DFT results

In4ZnP4Se [R3m] by PBEsol → hole effective mass (harmonic mean over directions) 0.144 m_0, polycrystalline shear modulus in the Voigt-Reuss-Hill approximation 30.91 GPa, Young's modulus (Voigt–Reuss–Hill average) 80.11 GPa, C11 114.2 GPa, C12 45.07 GPa
Mg3RbKGeP4 [P2] by PBEsol (remark: doubtful) → hole effective mass (harmonic mean over directions) 0.788 m_0
ordered GeS0.5Se1.5 [Cm] by PBEsol+D3(BJ) → hole effective mass (harmonic mean over directions) 0.442 m_0
AlScPAs [Cm] by r2SCAN → hole effective mass (harmonic mean over directions) 1.238 m_0
BaRbAs [F-43m] by r2SCAN (remark: doubtful) → hole effective mass (harmonic mean over directions) 1.222 m_0
BaKSb [P6_3/mmc] by PBEsol (remark: doubtful: the gap is so narrow that the bands may be inverted) → hole effective mass (harmonic mean over directions) 0.155 m_0
Cs3HF2 [P-3m1] by r2SCAN (remark: doubtful) → hole effective mass (harmonic mean over directions) 8.958 m_0
ordered CuAl0.5Ga0.5SeTe [C2] by HSEsol+SOC → hole effective mass (harmonic mean over directions) 0.242 m_0, polycrystalline shear modulus in the Voigt-Reuss-Hill approximation 29.16 GPa, Young's modulus (Voigt–Reuss–Hill average) 75.93 GPa, highest Gamma-point phonon wavenumber of the calculated cell 342.6 cm-1, mixing energy relative to CuAlSeTe and CuGaSeTe in the I212121 structure 0.750 meV/atom, isotropic Poisson ratio (VRH) 0.302
CaB2O4 [Cccm] by r2SCAN (remark: doubtful) → hole effective mass (harmonic mean over directions) 1.376 m_0
ordered Mg0.2Cd0.8Se [I-4] by PBEsol+D3(BJ) → hole effective mass (harmonic mean over directions) 0.244 m_0
CsNa2InCl6 [R3] by PBEsol (remark: doubtful) → hole effective mass (harmonic mean over directions) 3.205 m_0
ordered Zn0.25Cd0.75S0.25Te0.75 [Cm] by PBEsol → hole effective mass (harmonic mean over directions) 0.166 m_0, polycrystalline shear modulus in the Voigt-Reuss-Hill approximation 16.98 GPa, Young's modulus (Voigt–Reuss–Hill average) 45.55 GPa, highest Gamma-point phonon wavenumber of the calculated cell 278.1 cm-1, mixing energy relative to Zn4STe3 and Cd4STe3 in the I-42m structure 3.193 meV/atom, isotropic Poisson ratio (VRH) 0.341
ordered Zn0.5Hg0.5TiO3 [R3] by BLYP → hole effective mass (harmonic mean over directions) 1.637 m_0, polycrystalline shear modulus in the Voigt-Reuss-Hill approximation 30.72 GPa, Young's modulus (Voigt–Reuss–Hill average) 85.20 GPa, highest Gamma-point phonon wavenumber of the calculated cell 660.3 cm-1, isotropic Poisson ratio (VRH) 0.387, isotropic aggregate VP 5.141 km/s
ScGe2SbTe5 [Cm] by HLE17 → hole effective mass (harmonic mean over directions) 0.330 m_0
ordered Cd0.5Hg0.25Zn0.25S [P3m1] by rMS-RPBEl → hole effective mass (harmonic mean over directions) 0.317 m_0
Ge2S3Se [Cm] by r2SCAN+D3(BJ) → hole effective mass (harmonic mean over directions) 1.796 m_0